r²SCAN predicts that CaCd2 (space group Imma, No. 74) (crystal structure from r²SCAN, cell edges a, b, c in order of increasing length) has a ballistic conductance per area (across the (111) plane) of 0.503 ×10¹⁵ S/m².

r²SCAN + spin-orbit coupling predicts that ZrNi4P2 (space group P42/mnm) (r2SCAN structure) has a ballistic conductance per area (across the (001) plane) of 0.671 ×10¹⁵ S/m², a ballistic conductance per area (across the (100) plane) of 0.562 ×10¹⁵ S/m², a ballistic conductance per area (across the (110) plane) of 0.578 ×10¹⁵ S/m², a ballistic conductance per area (across the (101) plane) of 0.649 ×10¹⁵ S/m² and a ballistic conductance per area (across the (111) plane) of 0.634 ×10¹⁵ S/m².

GGA-PBEsol gives costibite CoSbS (space group Pmn21) (r2SCAN structure, axes a < b < c) (remark: it has a gap, or nearly one, in some functional, so may be no metal) a ballistic conductance per area (across the (111) plane) of 0.0864 ×10¹⁵ S/m².

HSE gives HfOsSi (space group Ima2, No. 46) (r²SCAN geometry, c < a < b setting) a ballistic conductance per area (across the (001) plane) of 0.142 ×10¹⁵ S/m², a ballistic conductance per area (across the (100) plane) of 0.297 ×10¹⁵ S/m², a ballistic conductance per area (across the (010) plane) of 0.109 ×10¹⁵ S/m², a ballistic conductance per area (across the (110) plane) of 0.268 ×10¹⁵ S/m², a ballistic conductance per area (across the (101) plane) of 0.231 ×10¹⁵ S/m² and a ballistic conductance per area (across the (011) plane) of 0.144 ×10¹⁵ S/m².

r²SCAN + spin-orbit coupling predicts that GeOsTi (space group Ima2, No. 46) (r²SCAN geometry, c < a < b setting) has a ballistic conductance per area (across the (001) plane) of 0.119 ×10¹⁵ S/m², a ballistic conductance per area (across the (100) plane) of 0.195 ×10¹⁵ S/m², a ballistic conductance per area (across the (010) plane) of 0.107 ×10¹⁵ S/m², a ballistic conductance per area (across the (110) plane) of 0.185 ×10¹⁵ S/m², a ballistic conductance per area (across the (101) plane) of 0.165 ×10¹⁵ S/m² and a ballistic conductance per area (across the (011) plane) of 0.121 ×10¹⁵ S/m².

GGA-PBEsol gives IrTa (space group Pmma, No. 51) (r²SCAN geometry, b < c < a setting) a ballistic conductance per area (across the (001) plane) of 0.737 ×10¹⁵ S/m², a ballistic conductance per area (across the (100) plane) of 0.658 ×10¹⁵ S/m², a ballistic conductance per area (across the (010) plane) of 0.955 ×10¹⁵ S/m², a ballistic conductance per area (across the (110) plane) of 0.959 ×10¹⁵ S/m², a ballistic conductance per area (across the (101) plane) of 0.742 ×10¹⁵ S/m² and a ballistic conductance per area (across the (011) plane) of 0.967 ×10¹⁵ S/m².

LAK gives Ca2CdPd2 (space group Immm, No. 71) (crystal structure from r²SCAN, cell edges a, b, c in order of increasing length) a ballistic conductance per area (across the (111) plane) of 0.574 ×10¹⁵ S/m².

HSE gives EuGe2-type CaSi2 (space group P-3m1) (r2SCAN structure) a ballistic conductance per area (across the (0001) plane) of 0.132 ×10¹⁵ S/m², a ballistic conductance per area (across the (10-10) plane) of 0.193 ×10¹⁵ S/m², a ballistic conductance per area (across the (11-20) plane) of 0.192 ×10¹⁵ S/m² and a ballistic conductance per area (across the (10-11) plane) of 0.181 ×10¹⁵ S/m².

LAK predicts that AgCa2Pd2 (space group Immm, No. 71) (crystal structure from r²SCAN, cell edges a, b, c in order of increasing length) has a ballistic conductance per area (across the (111) plane) of 0.455 ×10¹⁵ S/m².

r²SCAN + spin-orbit coupling gives GaPt2 (space group Pmma, No. 51) (r²SCAN geometry, b < c < a setting) a ballistic conductance per area (across the (001) plane) of 0.0896 ×10¹⁵ S/m², a ballistic conductance per area (across the (100) plane) of 0.105 ×10¹⁵ S/m², a ballistic conductance per area (across the (010) plane) of 0.135 ×10¹⁵ S/m², a ballistic conductance per area (across the (110) plane) of 0.135 ×10¹⁵ S/m², a ballistic conductance per area (across the (101) plane) of 0.0957 ×10¹⁵ S/m² and a ballistic conductance per area (across the (011) plane) of 0.128 ×10¹⁵ S/m².

r²SCAN + spin-orbit coupling predicts that Hg2Rb (space group Imma, No. 74) (crystal structure from r²SCAN, cell edges a, b, c in order of increasing length) has a ballistic conductance per area (across the (001) plane) of 0.279 ×10¹⁵ S/m², a ballistic conductance per area (across the (100) plane) of 0.337 ×10¹⁵ S/m², a ballistic conductance per area (across the (010) plane) of 0.353 ×10¹⁵ S/m², a ballistic conductance per area (across the (110) plane) of 0.338 ×10¹⁵ S/m², a ballistic conductance per area (across the (101) plane) of 0.315 ×10¹⁵ S/m² and a ballistic conductance per area (across the (011) plane) of 0.311 ×10¹⁵ S/m².

HSE gives L12 NbRh3 (remark: not checked against measurements) a ballistic conductance per area (across the (001) plane) of 0.715 ×10¹⁵ S/m², a ballistic conductance per area (across the (110) plane) of 0.693 ×10¹⁵ S/m², a ballistic conductance per area (across the (111) plane) of 0.697 ×10¹⁵ S/m² and a ballistic conductance per area (mean over all planes) of 0.701 ×10¹⁵ S/m².

r²SCAN + spin-orbit coupling gives antifluorite dirhodium phosphide (structure optimized with r2SCAN) a ballistic conductance per area (across the (001) plane) of 0.798 ×10¹⁵ S/m², a ballistic conductance per area (across the (110) plane) of 0.766 ×10¹⁵ S/m² and a ballistic conductance per area (across the (111) plane) of 0.778 ×10¹⁵ S/m².

GGA-PBEsol predicts that LaPdTl (space group P-62m, No. 189) (structure optimized with r2SCAN) has a ballistic conductance per area (across the (0001) plane) of 0.473 ×10¹⁵ S/m², a ballistic conductance per area (across the (10-10) plane) of 0.315 ×10¹⁵ S/m², a ballistic conductance per area (across the (11-20) plane) of 0.310 ×10¹⁵ S/m² and a ballistic conductance per area (across the (10-11) plane) of 0.464 ×10¹⁵ S/m².

r²SCAN + spin-orbit coupling predicts that HfMoP (space group P-62m) (r2SCAN structure) has a ballistic conductance per area (across the (0001) plane) of 0.364 ×10¹⁵ S/m², a ballistic conductance per area (across the (10-10) plane) of 0.198 ×10¹⁵ S/m², a ballistic conductance per area (across the (11-20) plane) of 0.199 ×10¹⁵ S/m² and a ballistic conductance per area (across the (10-11) plane) of 0.332 ×10¹⁵ S/m².

LAK gives RhTi2 (space group I4/mmm, No. 139) (remark: not checked against measurements) a ballistic conductance per area (across the (001) plane) of 0.387 ×10¹⁵ S/m², a ballistic conductance per area (across the (100) plane) of 0.572 ×10¹⁵ S/m², a ballistic conductance per area (across the (110) plane) of 0.496 ×10¹⁵ S/m², a ballistic conductance per area (across the (101) plane) of 0.552 ×10¹⁵ S/m², a ballistic conductance per area (across the (111) plane) of 0.499 ×10¹⁵ S/m² and a ballistic conductance per area (mean over all planes) of 0.488 ×10¹⁵ S/m².

r²SCAN + spin-orbit coupling predicts that Ni2SbTe2 (space group P63/mmc, No. 194) (structure optimized with r2SCAN) (remark: without dispersion, so weakly bound layers or chains may lie too far apart) has a ballistic conductance per area (across the (0001) plane) of 0.160 ×10¹⁵ S/m², a ballistic conductance per area (across the (10-10) plane) of 0.388 ×10¹⁵ S/m², a ballistic conductance per area (across the (11-20) plane) of 0.389 ×10¹⁵ S/m² and a ballistic conductance per area (across the (10-11) plane) of 0.383 ×10¹⁵ S/m².

HSE gives Cd3In (space group Pm-3m, No. 221) (structure optimized with r2SCAN) (remark: the lattice has imaginary phonons at 295 K in one or more functionals) a ballistic conductance per area (across the (001) plane) of 0.895 ×10¹⁵ S/m², a ballistic conductance per area (across the (110) plane) of 0.892 ×10¹⁵ S/m² and a ballistic conductance per area (across the (111) plane) of 0.878 ×10¹⁵ S/m².

r²SCAN + spin-orbit coupling gives Al2Ru (space group I4/mmm, No. 139) (structure optimized with r2SCAN) (remark: its Fermi surface is small, so slight doping could change this greatly; it has a gap, or nearly one, in some functional, so may be no metal) a ballistic conductance per area (across the (001) plane) of 0.0202 ×10¹⁵ S/m², a ballistic conductance per area (across the (100) plane) of 0.0165 ×10¹⁵ S/m², a ballistic conductance per area (across the (110) plane) of 0.0163 ×10¹⁵ S/m², a ballistic conductance per area (across the (101) plane) of 0.0170 ×10¹⁵ S/m² and a ballistic conductance per area (across the (111) plane) of 0.0166 ×10¹⁵ S/m².

r²SCAN + spin-orbit coupling predicts that CaRu2P2 (space group I4/mmm) (r2SCAN structure) has a ballistic conductance per area (across the (001) plane) of 0.474 ×10¹⁵ S/m², a ballistic conductance per area (across the (100) plane) of 0.378 ×10¹⁵ S/m², a ballistic conductance per area (across the (110) plane) of 0.360 ×10¹⁵ S/m², a ballistic conductance per area (across the (101) plane) of 0.389 ×10¹⁵ S/m² and a ballistic conductance per area (across the (111) plane) of 0.369 ×10¹⁵ S/m².

LAK gives Ca3Ge4Ir4 (space group I-43m, No. 217) (structure optimized with r2SCAN) a ballistic conductance per area (across the (001) plane) of 0.245 ×10¹⁵ S/m², a ballistic conductance per area (across the (110) plane) of 0.247 ×10¹⁵ S/m² and a ballistic conductance per area (across the (111) plane) of 0.249 ×10¹⁵ S/m².

GGA-PBEsol predicts that B19 AuCd (space group Pmma) (remark: not checked against measurements) has a ballistic conductance per area (across the (111) plane) of 0.826 ×10¹⁵ S/m² and a ballistic conductance per area (mean over all planes) of 0.832 ×10¹⁵ S/m².

r²SCAN + spin-orbit coupling gives B2 TlY (structure optimized with r2SCAN) a ballistic conductance per area (across the (001) plane) of 0.356 ×10¹⁵ S/m², a ballistic conductance per area (across the (110) plane) of 0.376 ×10¹⁵ S/m² and a ballistic conductance per area (across the (111) plane) of 0.374 ×10¹⁵ S/m².

LAK gives La3Pd4 (space group R-3) (r2SCAN structure) a ballistic conductance per area (across the (0001) plane) of 0.388 ×10¹⁵ S/m², a ballistic conductance per area (across the (10-10) plane) of 0.253 ×10¹⁵ S/m², a ballistic conductance per area (across the (11-20) plane) of 0.254 ×10¹⁵ S/m² and a ballistic conductance per area (across the (10-11) plane) of 0.365 ×10¹⁵ S/m².

GGA-PBEsol gives PRhTa (space group Pnma, No. 62) (after r2SCAN structural relaxation, unit cell with b < a < c) a ballistic conductance per area (across the (001) plane) of 0.495 ×10¹⁵ S/m², a ballistic conductance per area (across the (100) plane) of 0.481 ×10¹⁵ S/m², a ballistic conductance per area (across the (010) plane) of 0.495 ×10¹⁵ S/m², a ballistic conductance per area (across the (110) plane) of 0.487 ×10¹⁵ S/m², a ballistic conductance per area (across the (101) plane) of 0.479 ×10¹⁵ S/m² and a ballistic conductance per area (across the (011) plane) of 0.499 ×10¹⁵ S/m².

RPBE gives Cu2GeLi (space group Fm-3m, No. 225) (remark: not checked against measurements) a ballistic conductance per area (across the (001) plane) of 0.775 ×10¹⁵ S/m², a ballistic conductance per area (across the (110) plane) of 0.749 ×10¹⁵ S/m², a ballistic conductance per area (across the (111) plane) of 0.762 ×10¹⁵ S/m² and a ballistic conductance per area (mean over all planes) of 0.761 ×10¹⁵ S/m².

LAK gives BaCd2Pt (space group Cmcm, No. 63) (r2SCAN-optimized geometry with lattice parameters a < c < b) a ballistic conductance per area (across the (001) plane) of 0.372 ×10¹⁵ S/m², a ballistic conductance per area (across the (100) plane) of 0.449 ×10¹⁵ S/m², a ballistic conductance per area (across the (010) plane) of 0.267 ×10¹⁵ S/m², a ballistic conductance per area (across the (110) plane) of 0.434 ×10¹⁵ S/m², a ballistic conductance per area (across the (101) plane) of 0.439 ×10¹⁵ S/m² and a ballistic conductance per area (across the (011) plane) of 0.356 ×10¹⁵ S/m².

LAK predicts that Ga4Nb5 (space group P63/mcm, No. 193) (structure optimized with r2SCAN) has a ballistic conductance per area (across the (0001) plane) of 0.297 ×10¹⁵ S/m², a ballistic conductance per area (across the (10-10) plane) of 0.262 ×10¹⁵ S/m², a ballistic conductance per area (across the (11-20) plane) of 0.262 ×10¹⁵ S/m² and a ballistic conductance per area (across the (10-11) plane) of 0.294 ×10¹⁵ S/m².

GGA-PBEsol gives antiperovskite CInTi3 (space group Pm-3m, No. 221) (structure optimized with r2SCAN) a ballistic conductance per area (across the (001) plane) of 0.470 ×10¹⁵ S/m², a ballistic conductance per area (across the (110) plane) of 0.446 ×10¹⁵ S/m² and a ballistic conductance per area (across the (111) plane) of 0.442 ×10¹⁵ S/m².

r²SCAN gives IrZr (space group Cmcm, No. 63) (r2SCAN-optimized geometry with lattice parameters a < c < b) a ballistic conductance per area (across the (111) plane) of 0.548 ×10¹⁵ S/m².

LAK gives Au3KSn3 (space group Pmmn, No. 59) (crystal structure from r²SCAN, cell edges a, b, c in order of increasing length) a ballistic conductance per area (across the (001) plane) of 0.382 ×10¹⁵ S/m², a ballistic conductance per area (across the (100) plane) of 0.406 ×10¹⁵ S/m², a ballistic conductance per area (across the (010) plane) of 0.311 ×10¹⁵ S/m², a ballistic conductance per area (across the (110) plane) of 0.384 ×10¹⁵ S/m², a ballistic conductance per area (across the (101) plane) of 0.395 ×10¹⁵ S/m² and a ballistic conductance per area (across the (011) plane) of 0.333 ×10¹⁵ S/m².

r²SCAN + spin-orbit coupling predicts that TaNiAs (space group Pnma) (r2SCAN structure, axes b < a < c) has a ballistic conductance per area (across the (001) plane) of 0.0862 ×10¹⁵ S/m², a ballistic conductance per area (across the (100) plane) of 0.0948 ×10¹⁵ S/m², a ballistic conductance per area (across the (010) plane) of 0.0894 ×10¹⁵ S/m², a ballistic conductance per area (across the (110) plane) of 0.0916 ×10¹⁵ S/m², a ballistic conductance per area (across the (101) plane) of 0.0946 ×10¹⁵ S/m² and a ballistic conductance per area (across the (011) plane) of 0.0894 ×10¹⁵ S/m².